Computed values

With TASK, we obtain for GeSi3C4 (space group #115) (+1.5% uniaxial strain along [001]) a theoretical lowest direct band-gap energy E_dir of 2.188 eV.
Calculations on Hf3Ga (space group #223) with MS-B86bl yield a DOS near E_F (about ±0.2 eV) of 0.841 states/eV per atom.
With HISS, we obtain for VTl2F4 (space group #139) (+1.6% biaxial strain in the (001) plane) a maximum spin magnetic moment on a single atom of 2.443 μB, an E_strain of 2.791 meV per atom and an average of the two in-plane principal stresses (tension taken as positive) of 1.547 GPa.
With PBEsol+SOC, we obtain for WO3 (space group Pm-3m) (remark: without LO-TO splitting) a highest phonon wavenumber at q = 0 (without LO–TO splitting) of 574 cm⁻¹.
With PBEsol+DMFT, we obtain for FeRhCoSi (space group F-43m) a largest long-lived d-shell local moment in the paramagnetic state of 2.693 μB and a largest instantaneous d-shell magnetic moment of 2.855 μB.
With r2SCAN+SOC, we obtain for TaNb2Mo2Rh (space group #107) (at 12 GPa) a theoretical band gap of 0.00 eV.
Calculations on GaAlP2 (space group #12) (at 0.5 GPa) with r2SCAN-L yield an average volume per atom of 20.5 Å³/atom.
With WC, we obtain for NaGaSi (space group #129) a formation energy from the elements of -0.06 eV per atom.
Calculations on Ca4Ni3PtGa2 (space group Cm) with r²SCAN yield an average volume per atom of 19.8 Å³/atom.
Calculations on NbTi2AlB (space group #123) with r2SCAN+SOC yield an average volume per atom of 15.7 Å³/atom.
With PET-OMat-S (machine-learned potential), we obtain for Pt2AgGa2 (space group P-3m1) (remark: without LO-TO splitting) a highest phonon wavenumber at q = 0 (without LO–TO splitting) of 192 cm⁻¹.
Calculations on TiIrAl (space group #189) with GGA-PBEsol yield a bulk modulus B of 195 GPa.